Computed values

| crystal | case | method | d_Si-H (new bond, product) [Å] |
|---|---|---|---|
| Si(111) with one H on each top Si atom | etch step (*Si)SiHF2 → *SiH + SiF2(g) (SiF2 leaving), 1.15 nm² surface cell | r2SCAN+rVV10 | 1.50 |